{"formula": "aqueous [CoF2(OH)(H2O)]⁻", "case": "tetrahedral, quartet", "xc": "ωB97M-V/SMD//B3LYP-D4 with no outer waters", "IAO partial charge of Co [e]": 1.42, "mean partial charge per fluorine ligand in the intrinsic atomic orbital basis [e]": -0.85, "IAO charge on the hydroxide ligand [e]": -0.80, "net IAO charge on the coordinated water molecule [e]": 0.08, "maximum hydrogen IAO charge [e]": 0.433, "atomic spin population of cobalt": 2.77}
{"formula": "[Co(C2H4N4)(H2O)5]²⁺(aq)", "case": "octahedral, quartet, ligand bound by 1 ring N, protonated at ring N; ligand, in any protonation state: 3-amino-1,2,4-triazole", "xc": "ωB97M-V/SMD//B3LYP-D4 with no outer waters", "IAO partial charge of Co [e]": 1.42, "intrinsic atomic orbital charge on the 3-amino-1,2,4-triazole ligand [e]": 0.12, "mean IAO fragment charge per aquo ligand [e]": 0.09, "maximum hydrogen IAO charge [e]": 0.436, "atomic spin population of cobalt": 2.79}
{"formula": "[Co(NH3)6]²⁺(aq)", "case": "octahedral structure, 2S + 1 = 4", "xc": "ωB97M-V/SMD//B3LYP-D4 with no outer waters", "IAO partial charge of Co [e]": 1.36, "IAO fragment charge averaged over the NH3 ligands [e]": 0.11, "maximum hydrogen IAO charge [e]": 0.324, "atomic spin population of cobalt": 2.76}
{"formula": "aqueous [Co(CH2N5)(H2O)5]⁺", "case": "octahedral, quartet, ligand bound by 1 ring N; ligand, in any protonation state: 5-aminotetrazolate", "xc": "ωB97M-V/SMD//B3LYP-D4 with no outer waters", "IAO partial charge of Co [e]": 1.41, "intrinsic atomic orbital charge on the 5-aminotetrazolate ligand [e]": -0.75, "mean IAO fragment charge per aquo ligand [e]": 0.07, "maximum hydrogen IAO charge [e]": 0.435, "atomic spin population of cobalt": 2.79}
{"formula": "[CoCl4]²⁻ in aqueous solution", "case": "tetrahedral, quartet", "xc": "ωB97M-V/SMD//B3LYP-D4 with no outer waters", "IAO partial charge of Co [e]": 1.22, "mean partial charge per chlorine ligand in the intrinsic atomic orbital basis [e]": -0.81, "atomic spin population of cobalt": 2.73}
{"formula": "uncharged aqueous species [Co(C2H3O2)2(H2O)4]", "case": "octahedral, quartet, ligand bound by 2 carboxyl O; ligand, in any protonation state: acetate", "xc": "ωB97M-V/SMD//B3LYP-D4 with no outer waters", "IAO partial charge of Co [e]": 1.41, "mean intrinsic atomic orbital charge per acetate ligand [e]": -0.76, "mean IAO fragment charge per aquo ligand [e]": 0.03, "maximum hydrogen IAO charge [e]": 0.430, "atomic spin population of cobalt": 2.79}
{"formula": "aqueous [Co(C3H4N2)2(H2O)4]²⁺", "case": "octahedral, quartet, ligand bound by 2 ring N, protonated at ring N ×2; ligand, in any protonation state: imidazole", "xc": "ωB97M-V/SMD//B3LYP-D4 with no outer waters", "IAO partial charge of Co [e]": 1.40, "mean intrinsic atomic orbital charge per imidazole ligand [e]": 0.14, "mean IAO fragment charge per aquo ligand [e]": 0.08, "maximum hydrogen IAO charge [e]": 0.431, "atomic spin population of cobalt": 2.78}
{"formula": "uncharged aqueous species [Co(SO3)(H2O)5]", "case": "octahedral, quartet, ligand bound by 1 O; ligand, in any protonation state: sulfite", "xc": "ωB97M-V/SMD//B3LYP-D4 with no outer waters", "IAO partial charge of Co [e]": 1.40, "IAO charge on the SO3 ligand [e]": -1.57, "mean IAO fragment charge per aquo ligand [e]": 0.03, "maximum hydrogen IAO charge [e]": 0.433, "atomic spin population of cobalt": 2.79}
{"formula": "aqueous [Co(C4H4NO2)(H2O)5]⁺", "case": "octahedral, quartet, ligand bound by 1 amide N; ligand, in any protonation state: succinimidate", "xc": "ωB97M-V/SMD//B3LYP-D4 with no outer waters", "IAO partial charge of Co [e]": 1.41, "intrinsic atomic orbital charge on the succinimidate ligand [e]": -0.65, "mean IAO fragment charge per aquo ligand [e]": 0.05, "maximum hydrogen IAO charge [e]": 0.432, "atomic spin population of cobalt": 2.79}